First-principles data

DFT-PBEsol predicts that BaWO₄ (space group P2₁/m) has a shear modulus (Hill average) of 44.07 GPa, a Young's modulus (Hill average) of 105.8 GPa, an energy relative to the I41/a structure of 46.92 meV/atom, a Poisson's ratio (Hill average) of 0.201 and a longitudinal speed of sound in a polycrystal of 4.000 km/s.
MACE-MPA-0 (machine-learned potential) predicts that GaScInN3 (space group P2/m) has a shear modulus (Hill average) of 92.66 GPa, a Young's modulus (Hill average) of 236.6 GPa, a Poisson's ratio (Hill average) of 0.277, a longitudinal speed of sound in a polycrystal of 6.784 km/s, a transverse speed of sound in a polycrystal of 3.769 km/s and an elastic Debye temperature of 553.4 K.
When Pb (Fm-3m) is measured, the shear modulus is 5.4 GPa (polycrystal, rolled), the Young's modulus is 16 GPa, the C11 is 49.5 GPa (single crystal), the C12 is 42.3 GPa (fcc, 298 K), the C44 is 14.7 GPa (fcc, single crystal, 298 K, adiabatic, approximate) and the Poisson's ratio is 0.431. PET-OMAD-S (machine-learned potential) gives Pb (space group Fm-3m) a shear modulus (Hill average) of 8.08 GPa, a Young's modulus (Hill average) of 22.66 GPa, an elastic constant C11 of 44.44 GPa, an elastic constant C12 of 36.13 GPa, an elastic constant C44 of 12.57 GPa and a Poisson's ratio (Hill average) of 0.403.
DFT-r2SCAN predicts that SrAl₂O₄ (space group P2₁/m) has a shear modulus (Hill average) of 87.34 GPa, a Young's modulus (Hill average) of 221.2 GPa, a Poisson's ratio (Hill average) of 0.266, a longitudinal speed of sound in a polycrystal of 7.897 km/s and a transverse speed of sound in a polycrystal of 4.458 km/s.
DFT-PBEsol predicts that InBi₃Sb₄O₁₂ (space group P1) has a shear modulus (Hill average) of 22.19 GPa, a Young's modulus (Hill average) of 51.20 GPa, a highest zone-centre vibration of the computed cell of 662.9 cm⁻¹, a Poisson's ratio (Hill average) of 0.153, a longitudinal speed of sound in a polycrystal of 2.775 km/s and a transverse speed of sound in a polycrystal of 1.775 km/s.
PET-OMAD-S (machine-learned potential) gives RuPt₃ (space group Pm3̄m) a shear modulus (Hill average) of 114.8 GPa, a Young's modulus (Hill average) of 302.9 GPa, a highest zone-centre vibration of the computed cell of 198.1 cm⁻¹, an energy of mixing from Pt and Ru in the Fm-3m structure of 33.92 meV/atom, a Poisson's ratio (Hill average) of 0.319 and a longitudinal speed of sound in a polycrystal of 4.700 km/s.
MACE-MPA-0 (machine-learned potential) predicts that MgLa₂Zn (space group Fm3̄m) has a shear modulus (Hill average) of 20.63 GPa, a Young's modulus (Hill average) of 52.61 GPa, an elastic constant C11 of 53.67 GPa, an elastic constant C12 of 31.69 GPa, an elastic constant C44 of 31.40 GPa and a Poisson's ratio (Hill average) of 0.275.
Experiment gives WSi2 (I4/mmm) a shear modulus of 204 GPa and a Young's modulus of 467.9 GPa. DFT-r2SCAN predicts that hexagonal WSi₂ (space group P6₂22) has a shear modulus (Hill average) of 164.9 GPa, a Young's modulus (Hill average) of 401.7 GPa, an elastic constant C11 of 463.8 GPa, an elastic constant C12 of 82.49 GPa, an elastic constant C13 of 150.6 GPa and an elastic constant C33 of 445.7 GPa.
SevenNet-0 (machine-learned potential) gives PdPt₅Sn₂ (space group I4/mmm) a shear modulus (Hill average) of 28.27 GPa, a Young's modulus (Hill average) of 80.54 GPa, a highest zone-centre vibration of the computed cell of 161.1 cm⁻¹, an energy of mixing from Pt3Sn and Pd3Sn in the Pm-3m structure of -12.45 meV/atom, a Poisson's ratio (Hill average) of 0.425 and a longitudinal speed of sound in a polycrystal of 3.630 km/s.
DFT-PBEsol gives vacancy-ordered double perovskite Cs₂RuBr₆ a shear modulus (Hill average) of 6.20 GPa, a Young's modulus (Hill average) of 15.86 GPa, an elastic constant C11 of 17.84 GPa, an elastic constant C12 of 8.93 GPa, an elastic constant C44 of 7.74 GPa and a largest spin moment on one atom of 1.338 μB.
PET-OMat-S (machine-learned potential) predicts that Au4SiP (space group R-3m) has a shear modulus (Hill average) of 17.98 GPa, a Young's modulus (Hill average) of 50.77 GPa, an elastic constant C11 of 118.6 GPa, an elastic constant C12 of 86.63 GPa, an elastic constant C13 of 84.07 GPa and an elastic constant C33 of 119.1 GPa.
SevenNet-0 (machine-learned potential) predicts that SiTiN₂O (space group I4mm) has a shear modulus (Hill average) of 49.51 GPa, a Young's modulus (Hill average) of 136.3 GPa, an elastic constant C11 of 237.5 GPa, an elastic constant C12 of 208.9 GPa, an elastic constant C13 of 123.5 GPa and an elastic constant C33 of 271.7 GPa.
PET-OMat-S (machine-learned potential) predicts that CsMg2Cl5 (space group C2) has a shear modulus (Hill average) of 2.67 GPa, a Young's modulus (Hill average) of 6.88 GPa, a highest zone-centre vibration of the computed cell of 409.9 cm⁻¹, a Poisson's ratio (Hill average) of 0.291, a longitudinal speed of sound in a polycrystal of 2.060 km/s and a transverse speed of sound in a polycrystal of 1.119 km/s.
DFT-PBEsol gives Sc₂YN₃ (space group Pmmn) a shear modulus (Hill average) of 146.1 GPa, a Young's modulus (Hill average) of 350.5 GPa, a Poisson's ratio (Hill average) of 0.200, a longitudinal speed of sound in a polycrystal of 8.830 km/s, a transverse speed of sound in a polycrystal of 5.408 km/s and an elastic Debye temperature of 771.3 K.
PET-OMAD-S (machine-learned potential) gives ZrPd3 (space group I4/mmm) a shear modulus (Hill average) of 72.55 GPa, a Young's modulus (Hill average) of 190.9 GPa, an elastic constant C11 of 235.4 GPa, an elastic constant C12 of 142.8 GPa, an elastic constant C13 of 137.3 GPa and an elastic constant C33 of 246.0 GPa.
SOGGA gives Sr₂IrH₅ (space group I4mm) a shear modulus (Hill average) of 29.61 GPa, a Young's modulus (Hill average) of 73.32 GPa, an elastic constant C11 of 78.82 GPa, an elastic constant C12 of 33.93 GPa and an elastic constant C13 of 25.02 GPa.
PET-OMat-S (machine-learned potential) predicts that SrAuZn₂Ge (space group I4mm) has a shear modulus (Hill average) of 21.52 GPa, a Young's modulus (Hill average) of 57.59 GPa, an elastic constant C11 of 94.46 GPa, an elastic constant C12 of 26.10 GPa, an elastic constant C13 of 52.46 GPa and an elastic constant C33 of 85.28 GPa.
MACE-MPA-0 (machine-learned potential) gives AuCdGaTe₃ (space group Cm) a shear modulus (Hill average) of 12.46 GPa, a Young's modulus (Hill average) of 33.82 GPa, a Poisson's ratio (Hill average) of 0.357, a longitudinal speed of sound in a polycrystal of 2.968 km/s, a transverse speed of sound in a polycrystal of 1.398 km/s and an elastic Debye temperature of 145.9 K.
HSE06+D3(BJ) predicts that Zn₂BrCl₃ (space group Fmm2) has a shear modulus (Hill average) of 9.99 GPa, a Young's modulus (Hill average) of 25.58 GPa, a highest zone-centre vibration of the computed cell of 308.5 cm⁻¹, an energy of mixing from ZnCl2 and ZnBr2 in the P42/nmc structure of 3.058 meV/atom and a Poisson's ratio (Hill average) of 0.280.
PET-OMAD-S (machine-learned potential) predicts that SnGe₃SeTe₃ (space group R3m) has a shear modulus (Hill average) of 17.62 GPa, a Young's modulus (Hill average) of 45.72 GPa, an elastic constant C11 of 78.38 GPa, an elastic constant C12 of 20.79 GPa, an elastic constant C13 of 29.21 GPa and an elastic constant C33 of 39.15 GPa.
DFT-PBEsol predicts that AlInSi2O7 (space group C2) has a shear modulus (Hill average) of 69.01 GPa, a Young's modulus (Hill average) of 182.9 GPa, a highest zone-centre vibration of the computed cell of 1075 cm⁻¹, an energy of mixing from In2Si2O7 and Al2Si2O7 in the C2/m structure of -4.976 meV/atom, a Poisson's ratio (Hill average) of 0.325 and a longitudinal speed of sound in a polycrystal of 7.808 km/s.
PET-MAD-S 1.6 (machine-learned potential) predicts that BeCd₃Te₃S (space group Cm) has a shear modulus (Hill average) of 19.50 GPa, a Young's modulus (Hill average) of 51.39 GPa, a Poisson's ratio (Hill average) of 0.318, a longitudinal speed of sound in a polycrystal of 3.651 km/s, a transverse speed of sound in a polycrystal of 1.886 km/s and an elastic Debye temperature of 205.0 K.
Experiment gives AlAs (F-43m) a shear modulus of 44 GPa, a Young's modulus of 116 GPa, a C11 of 120.2 GPa, a C12 of 57.2 GPa (zinc blende, 300 K) and a C44 of 59 GPa. DFT-PBEsol gives zinc-blende AlAs (space group F-43m) a shear modulus (Hill average) of 39.38 GPa, a Young's modulus (Hill average) of 99.99 GPa, an elastic constant C11 of 107.8 GPa, an elastic constant C12 of 54.58 GPa and an elastic constant C44 of 51.24 GPa.
MACE-MPA-0 (machine-learned potential) gives Mn2CdHgS3Se (space group Pm) (remark: not the ground state) a shear modulus (Hill average) of 12.55 GPa, a Young's modulus (Hill average) of 34.51 GPa, a Poisson's ratio (Hill average) of 0.375, a longitudinal speed of sound in a polycrystal of 3.568 km/s, a transverse speed of sound in a polycrystal of 1.595 km/s and an elastic Debye temperature of 182.8 K.
PET-OMAD-S (machine-learned potential) gives Ir₂GaAl (space group P4/mmm) a shear modulus (Hill average) of 89.38 GPa, a Young's modulus (Hill average) of 236.8 GPa, an elastic constant C11 of 313.6 GPa, an elastic constant C12 of 180.9 GPa, an elastic constant C13 of 180.4 GPa and an elastic constant C33 of 314.3 GPa.
PET-OMat-S (machine-learned potential) gives Sr₂MgAu (space group Amm2) a shear modulus (Hill average) of 8.43 GPa, a Young's modulus (Hill average) of 22.54 GPa, a Poisson's ratio (Hill average) of 0.337, a longitudinal speed of sound in a polycrystal of 2.659 km/s, a transverse speed of sound in a polycrystal of 1.318 km/s and an elastic Debye temperature of 136.0 K.
MACE-MPA-0 (machine-learned potential) predicts that Ge₂MnTe₄ (space group C2/m) has a shear modulus (Hill average) of 11.63 GPa, a Young's modulus (Hill average) of 31.27 GPa, a highest zone-centre vibration of the computed cell of 184.1 cm⁻¹, a Poisson's ratio (Hill average) of 0.344, a longitudinal speed of sound in a polycrystal of 2.831 km/s and a transverse speed of sound in a polycrystal of 1.380 km/s.
PET-OMAD-S (machine-learned potential) gives SrPt3Ga2 (space group P6/mmm) a shear modulus (Hill average) of 63.97 GPa, a Young's modulus (Hill average) of 165.6 GPa, an elastic constant C11 of 209.8 GPa, an elastic constant C12 of 79.67 GPa, an elastic constant C13 of 92.03 GPa and an elastic constant C33 of 269.3 GPa.
PET-OMat-S (machine-learned potential) gives LaAuGa (space group Imm2) a shear modulus (Hill average) of 33.83 GPa, a Young's modulus (Hill average) of 87.39 GPa, a highest zone-centre vibration of the computed cell of 182.4 cm⁻¹, a Poisson's ratio (Hill average) of 0.292, a longitudinal speed of sound in a polycrystal of 3.476 km/s and a transverse speed of sound in a polycrystal of 1.885 km/s.
MACE-MPA-0 (machine-learned potential) gives Rh₂PdAl (space group P4/mmm) a shear modulus (Hill average) of 68.96 GPa, a Young's modulus (Hill average) of 184.3 GPa, an elastic constant C11 of 237.4 GPa, an elastic constant C12 of 158.3 GPa, an elastic constant C13 of 165.5 GPa and an elastic constant C33 of 234.5 GPa.
MACE-MPA-0 (machine-learned potential) gives Cu₂InGaW₄O₁₆ (space group C2) a shear modulus (Hill average) of 38.68 GPa, a Young's modulus (Hill average) of 104.9 GPa, a highest zone-centre vibration of the computed cell of 788.3 cm⁻¹, an energy of mixing from CuInW2O8 and CuGaW2O8 in the C2/c structure of 5.706 meV/atom, a Poisson's ratio (Hill average) of 0.356 and a longitudinal speed of sound in a polycrystal of 4.769 km/s.
DFT-PBEsol gives Pb3CdTeS3 (space group Pmmm) a shear modulus (Hill average) of 26.26 GPa, a Young's modulus (Hill average) of 68.06 GPa, a highest zone-centre vibration of the computed cell of 220.0 cm⁻¹, a Poisson's ratio (Hill average) of 0.296, a longitudinal speed of sound in a polycrystal of 3.469 km/s and a transverse speed of sound in a polycrystal of 1.868 km/s.